Simulation summary

Q: What does MS1 give for Sn replacing Al (2-fold site) in hexagonal BaMn₂Al₉ (P6/mmm) (11.1% Sn substitution)?
A: The density of states within about 0.4 eV of the Fermi level is 0.365 states/eV per atom, the spin polarisation near the Fermi level is -39.90 %, the net spin moment of the cell is 2.643 μB and the largest spin moment on one atom is 1.489 μB.

Task: estimate the r2SCAN result for YB (R-3m).
Answer: density of states within about 0.4 eV of the Fermi level 0.701 states/eV per atom

Q: What does PBEsol give for a neutral Pd-on-Sc antisite defect (14-fold site) in tetragonal Sc₃PdAg₂ (P4/mmm) (24 atoms/cell)?
A: The density of states within about 0.4 eV of the Fermi level is 0.851 states/eV per atom.

Q: What does mTASK give for Zn replacing Co in CsCl-type cobalt monosilicide (Pm-3m) (12.5% Zn substitution)?
A: The density of states within about 0.4 eV of the Fermi level is 0.468 states/eV per atom, the spin polarisation near the Fermi level is -55.93 %, the net spin moment of the cell is 3.668 μB and the largest spin moment on one atom is 0.709 μB.

Q: What does PBEsol give for Bi replacing Fe in L12-ordered Fe₃Pt (1/24 substitution)?
A: The density of states within about 0.4 eV of the Fermi level is 1.150 states/eV per atom, the spin polarisation near the Fermi level is -26.13 %, the net spin moment of the cell is 60.82 μB and the largest spin moment on one atom is 2.777 μB.

Task: estimate the WC result for Ag substituting for Co in CsCoCl3 (P63/mmc) (1 in 6).
Answer: density of states within about 0.4 eV of the Fermi level 0.654 states/eV per atom, spin polarisation near the Fermi level -73.15 %, net spin moment of the cell 16 μB and largest spin moment on one atom 2.520 μB

Task: estimate the optB88-vdW result for Te substituting for Se in LaPd4Se2 (P42/mnm) (1 in 8).
Answer: density of states within about 0.4 eV of the Fermi level 0.495 states/eV per atom

Task: estimate the PBEsol result for Zn substituting for Cu (site 1 of 2) in PdNi4Cu3 (P2/c) (1 in 12).
Answer: density of states within about 0.4 eV of the Fermi level 1.229 states/eV per atom, spin polarisation near the Fermi level -39.27 %, net spin moment of the cell 6.922 μB and largest spin moment on one atom 0.463 μB

Task: estimate the PBEsol result for tetragonal Rh₂PtNi (P4/mmm).
Answer: density of states within about 0.4 eV of the Fermi level 1.441 states/eV per atom, spin polarisation near the Fermi level -18.38 % and largest spin moment on one atom 0.818 μB

Q: What does PBEsol give for Pd replacing Ir in cubic Y₄IrIn (F-43m) (1/4 substitution)?
A: The density of states within about 0.4 eV of the Fermi level is 0.856 states/eV per atom.

Task: estimate the PBEsol result for As replacing Ge in hexagonal Mn₂Ge (P6₃/mmc) (25% As substitution).
Answer: density of states within about 0.4 eV of the Fermi level 0.967 states/eV per atom, spin polarisation near the Fermi level -13.15 %, net spin moment of the cell 14.75 μB and largest spin moment on one atom 1.951 μB

Q: What does MS0 give for Ca5InSi2 (Fmmm)?
A: The density of states within about 0.4 eV of the Fermi level is 0.544 states/eV per atom.

Q: What does HSE06 give for Zr replacing Ti in tetragonal HfTiCu₂Ge₄ (P4mm) (1/4 substitution)?
A: The density of states within about 0.4 eV of the Fermi level is 0.336 states/eV per atom.

Q: What does PBEsol give for In replacing Ga in monoclinic SrCaPdGa (C2) (1/7 substitution)?
A: The density of states within about 0.4 eV of the Fermi level is 0.636 states/eV per atom.

Q: What does vdW-DF2 give for a neutral vacant Au site (next to 12 Cu) in monoclinic Au₃Cu₈ (C2/m) (33 atoms/cell)?
A: The density of states within about 0.4 eV of the Fermi level is 0.294 states/eV per atom.

Task: estimate the r2SCAN result for Ru replacing Rh (4-fold site) in tetragonal Sr₂Rh₃AgSb₄ (P-4m2) (16.7% Ru substitution).
Answer: density of states within about 0.4 eV of the Fermi level 0.533 states/eV per atom, spin polarisation near the Fermi level -2.18 % and largest spin moment on one atom 1.023 μB

Q: What does r²SCAN+D3(BJ)-ATM give for Li replacing Zn in Ti₂ZnN MAX phase (1/8 substitution)?
A: The density of states within about 0.4 eV of the Fermi level is 0.540 states/eV per atom.

Q: What does r2SCAN give for trigonal NbSnPtS₆ (P3m1)?
A: The density of states within about 0.4 eV of the Fermi level is 0.218 states/eV per atom.

Q: What does r2SCAN give for orthorhombic ZrPtGe (Pnma)?
A: The density of states within about 0.4 eV of the Fermi level is 0.239 states/eV per atom.

Task: estimate the LDA result for Ge substituting for Si in LaV2Si2C (P4/mmm) (1 in 8).
Answer: density of states within about 0.4 eV of the Fermi level 0.657 states/eV per atom

Task: estimate the MS1 result for monoclinic AuAgPd₂In (Cm).
Answer: density of states within about 0.4 eV of the Fermi level 0.463 states/eV per atom

Task: estimate the HSE06 result for tetragonal Pt₅Sn₂ (P4/mmm).
Answer: density of states within about 0.4 eV of the Fermi level 0.179 states/eV per atom, shear modulus (Hill average) 69.34 GPa, Young's modulus (Hill average) 186.0 GPa, elastic constant C11 260.4 GPa, elastic constant C12 153.9 GPa and elastic constant C13 169.4 GPa

Task: estimate the PBEsol result for monoclinic AgSnSiSe₄ (C2).
Answer: density of states within about 0.4 eV of the Fermi level 0.353 states/eV per atom

Q: What does N12 give for Heusler Co₂MnGa (Fm-3m)?
A: The density of states within about 0.4 eV of the Fermi level is 0.683 states/eV per atom, the spin polarisation near the Fermi level is 61.82 % and the largest spin moment on one atom is 2.609 μB.
Measurements on it find an ordered moment of 3 μB (L21, for Mn).

Q: What does MVS give for hexagonal ScGe₃ (P6₃/mmc)?
A: The density of states within about 0.4 eV of the Fermi level is 0.443 states/eV per atom.

Task: estimate the HSE06 result for orthorhombic Sc₂Ni₅Cu₅ (Pmmm).
Answer: density of states within about 0.4 eV of the Fermi level 0.416 states/eV per atom

Task: estimate the LDA result for a neutral Ca vacancy (next to 10 Ag and 8 Zn) in Ca2Ag5Zn5 (Pmmm) (24-atom cell).
Answer: density of states within about 0.4 eV of the Fermi level 0.411 states/eV per atom

Task: estimate the optB88-vdW result for Ge replacing In (site 1 of 3) in hexagonal Pt₃In₂ (P6₃/mmc) (1/16 substitution).
Answer: density of states within about 0.4 eV of the Fermi level 0.226 states/eV per atom

Task: estimate the LDA result for L12 AuCu₃ (Pm-3m).
Answer: density of states within about 0.4 eV of the Fermi level 0.288 states/eV per atom

Q: What does MN12-L give for cubic LaMnAl₃ (Pm-3m)?
A: The density of states within about 0.4 eV of the Fermi level is 0.309 states/eV per atom.

Q: What does r2SCAN give for orthorhombic CrRh₅ (Amm2)?
A: The density of states within about 0.4 eV of the Fermi level is 1.142 states/eV per atom.

Q: What does LDA give for Ti8Si4CdSb11 (Imm2)?
A: The density of states within about 0.4 eV of the Fermi level is 0.481 states/eV per atom.